DFT results

Calculations on Nb on Sc's site in cubic Sc2O3 in Ia-3 (on the 8a site with 6 O neighbours at a mean 2.12 Å) with r²SCAN with HSE06 band edges yield a ZPL energy for hole capture by the +1 charge state of 3.57 eV, a relaxation energy for hole capture in charge state +1 of 0.89 eV, a mean phonon energy ħω for hole capture at q = +1 of 76 meV, a S (Huang–Rhys, lower bound) for h⁺ capture at q = +1 of 11.8, a classical activation energy for non-radiative capture of a hole by the defect with charge +1 of 2.00 eV and a PL band width W(300 K) for hole capture by the +1 state of 0.65 eV.
With DD-RSH-CAM, we obtain for the Co_Ta defect in orthorhombic Ta3N5 (on the 4c site with 6 N neighbours at a mean 2.08 Å) (remark: this method missed its lab check on levels) a ZPL (e⁻ capture at q = +3) of 1.36 eV, a relaxation energy for electron capture in charge state +3 of 0.98 eV, a mean phonon energy ħω for electron capture at q = +3 of 155 meV and a classical ΔE_b for nonradiative electron capture at charge +3 of 0.04 eV.
With DFT-HSE06, we obtain for the W_Al defect in luzonite AlGa3As4 in P-43m, no. 215 (an ordered alloy) a ZPL energy for hole capture by the 0 charge state of 1.02 eV, a relaxation energy for hole capture in charge state 0 of 0.06 eV, an E_em (radiative h⁺ capture, initial charge 0) of 0.96 eV and a PL band width W(300 K) for hole capture by the 0 state of 0.13 eV.
Calculations on the Fe_Al defect in AlGa7As8 in F-43m, no. 216 (an ordered alloy) with DFT-HSE06 (remark: this method missed its lab check on levels) yield a ZPL (e⁻ capture at q = 0) of 1.08 eV, a relaxation energy for electron capture in charge state 0 of 0.08 eV, an emission peak energy for radiative electron capture in charge state 0 of 1.01 eV and an emission linewidth at 300 K for electron capture by the 0 charge state of 0.15 eV.
With DFT-HSE06, we obtain for the Mo_Ga defect in Al3GaP4 in P-43m, no. 215 (an ordered alloy) a ZPL energy for hole capture by the 0 charge state of 1.32 eV, a relaxation energy for hole capture in charge state 0 of 0.22 eV, a mean phonon energy ħω for hole capture at q = 0 of 42 meV, a S (Huang–Rhys, lower bound) for h⁺ capture at q = 0 of 5.1, a classical activation energy for non-radiative capture of a hole by the defect with charge 0 of 1.39 eV and an E_em (radiative h⁺ capture, initial charge 0) of 1.10 eV.
With r²SCAN+rVV10 with HSE06 band edges, we obtain for interstitial Pd in ZnTe in F-43m (remark: a lower state may be missing) a ZPL (e⁻ capture at q = +1) of 2.13 eV, a relaxation energy for electron capture in charge state +1 of 0.18 eV, a mean phonon energy ħω for electron capture at q = +1 of 14 meV, a classical ΔE_b for nonradiative electron capture at charge +1 of 5.23 eV and an emission linewidth at 300 K for electron capture by the +1 charge state of 0.23 eV.
Calculations on the Re_Al defect in B3 AlP with DFT-HSE06 yield a ZPL (e⁻ capture at q = +1) of 1.35 eV, a relaxation energy for electron capture in charge state +1 of 0.13 eV, an emission peak energy for radiative electron capture in charge state +1 of 1.22 eV and an emission linewidth at 300 K for electron capture by the +1 charge state of 0.19 eV.
Calculations on Pd on Cd's site in zinc-blende CdTe in F-43m with DFT-HSE06 yield a ZPL (e⁻ capture at q = 0) of 0.84 eV, a relaxation energy for electron capture in charge state 0 of 0.19 eV, a mean phonon energy ħω for electron capture at q = 0 of 14 meV, a lower bound on the Huang–Rhys factor S for electron capture in charge state 0 of 14.1, a classical ΔE_b for nonradiative electron capture at charge 0 of 0.54 eV and an emission peak energy for radiative electron capture in charge state 0 of 0.64 eV.
With DFT-HSE06, we obtain for the Re_Al defect in AlIn3As4 in P-43m, no. 215 (an ordered alloy) a ZPL energy for hole capture by the 0 charge state of 0.54 eV, a relaxation energy for hole capture in charge state 0 of 0.08 eV, an E_em (radiative h⁺ capture, initial charge 0) of 0.47 eV and a PL band width W(300 K) for hole capture by the 0 state of 0.15 eV.
With DD-RSH-CAM, we obtain for the Y_Ba defect in rhombohedral TiBaO3 (remark: not converged with the cell's size; this method missed its lab check on levels) a ZPL energy for hole capture by the 0 charge state of 3.89 eV, a relaxation energy for hole capture in charge state 0 of 1.12 eV, a mean phonon energy ħω for hole capture at q = 0 of 81 meV, a S (Huang–Rhys, lower bound) for h⁺ capture at q = 0 of 13.9, a classical activation energy for non-radiative capture of a hole by the defect with charge 0 of 1.72 eV and an E_em (radiative h⁺ capture, initial charge 0) of 2.77 eV.
Calculations on the Ru_i defect in Zn4SeS3 in P-43m, no. 215 (an ordered alloy) with DFT-HSE06 (remark: a lower state may be missing; this method missed its lab check on levels) yield a ZPL (e⁻ capture at q = +2) of 1.77 eV, a relaxation energy for electron capture in charge state +2 of 0.52 eV, a mean phonon energy ħω for electron capture at q = +2 of 23 meV, a lower bound on the Huang–Rhys factor S for electron capture in charge state +2 of 23.0, a classical ΔE_b for nonradiative electron capture at charge +2 of 0.75 eV and an emission peak energy for radiative electron capture in charge state +2 of 1.25 eV.
With r²SCAN+rVV10 with HSE06 band edges, we obtain for the Ta_i defect in Al4Sb3As in P-43m, no. 215 (an ordered alloy) (remark: a lower state may be missing) a ZPL energy for hole capture by the +1 charge state of 0.83 eV, a relaxation energy for hole capture in charge state +1 of 0.10 eV and a PL band width W(300 K) for hole capture by the +1 state of 0.17 eV.
With DD-RSH-CAM, we obtain for the Ta_Ge defect in diamond-cubic Ge in Fd-3m, no. 227 (remark: an unsure finite-size correction; this method missed its lab check on levels) a ZPL (e⁻ capture at q = 0) of 0.44 eV.
Calculations on As on Zn's site in zinc-blende ZnS in F-43m with r²SCAN with HSE06 band edges yield a ZPL energy for hole capture by the 0 charge state of 1.96 eV, a relaxation energy for hole capture in charge state 0 of 0.82 eV, a mean phonon energy ħω for hole capture at q = 0 of 18 meV, a S (Huang–Rhys, lower bound) for h⁺ capture at q = 0 of 45.3, a classical activation energy for non-radiative capture of a hole by the defect with charge 0 of 0.39 eV and a PL band width W(300 K) for hole capture by the 0 state of 0.50 eV.
With DFT-HSE06, we obtain for the K_Al defect in YAG (Al5Y3O12) in Ia-3d, no. 230 (on the 16a site with 6 O neighbours at a mean 1.92 Å) (remark: a lower state may be missing) a ZPL (e⁻ capture at q = -1) of 4.70 eV, a relaxation energy for electron capture in charge state -1 of 1.49 eV, a mean phonon energy ħω for electron capture at q = -1 of 68 meV, a lower bound on the Huang–Rhys factor S for electron capture in charge state -1 of 21.8, a classical ΔE_b for nonradiative electron capture at charge -1 of 1.74 eV and an emission peak energy for radiative electron capture in charge state -1 of 3.21 eV.
With DD-RSH-CAM, we obtain for the Ca_Al defect in cubic AlSb (remark: a charge may not be stable; this method missed its lab check on levels) a ZPL (e⁻ capture at q = 0) of 1.56 eV.
With r²SCAN with HSE06 band edges + a polaron self-interaction correction, we obtain for the Sc_Ge defect in rutile GeO2 (remark: this method missed its lab check on levels) a ZPL (e⁻ capture at q = 0) of 3.11 eV, a relaxation energy for electron capture in charge state 0 of 1.06 eV, a mean phonon energy ħω for electron capture at q = 0 of 66 meV, a lower bound on the Huang–Rhys factor S for electron capture in charge state 0 of 16.1, a classical ΔE_b for nonradiative electron capture at charge 0 of 0.98 eV and an emission linewidth at 300 K for electron capture by the 0 charge state of 0.67 eV.
Calculations on the Ag_Mg defect in ZnMgSe2 in P-4m2, no. 115 (an ordered alloy) with DFT-HSE06 (remark: a lower state may be missing) yield a ZPL (e⁻ capture at q = 0) of 2.19 eV, a relaxation energy for electron capture in charge state 0 of 0.26 eV, a mean phonon energy ħω for electron capture at q = 0 of 27 meV, a lower bound on the Huang–Rhys factor S for electron capture in charge state 0 of 9.6, a classical ΔE_b for nonradiative electron capture at charge 0 of 3.51 eV and an emission peak energy for radiative electron capture in charge state 0 of 1.93 eV.
With r²SCAN+rVV10 with HSE06 band edges, we obtain for the Mn_i defect in rhombohedral MoS2 (remark: a lower state may be missing) a ZPL energy for hole capture by the +1 charge state of 0.91 eV, a relaxation energy for hole capture in charge state +1 of 0.06 eV and a PL band width W(300 K) for hole capture by the +1 state of 0.13 eV.
With DD-RSH-CAM, we obtain for Ge on Al's site in InAl3As4 in P-43m (an ordered alloy) (remark: this method missed its lab check on levels) a ZPL energy for hole capture by the 0 charge state of 1.78 eV, a relaxation energy for hole capture in charge state 0 of 0.22 eV, a mean phonon energy ħω for hole capture at q = 0 of 28 meV, a S (Huang–Rhys, lower bound) for h⁺ capture at q = 0 of 7.8, a classical activation energy for non-radiative capture of a hole by the defect with charge 0 of 2.83 eV and an E_em (radiative h⁺ capture, initial charge 0) of 1.56 eV.
Calculations on the Ce_Mo defect in α-MoTe2 with DFT-HSE06 (remark: not checked against measurements) yield a ZPL energy for hole capture by the -2 charge state of 0.63 eV, a relaxation energy for hole capture in charge state -2 of 0.08 eV, an E_em (radiative h⁺ capture, initial charge -2) of 0.54 eV and a PL band width W(300 K) for hole capture by the -2 state of 0.15 eV.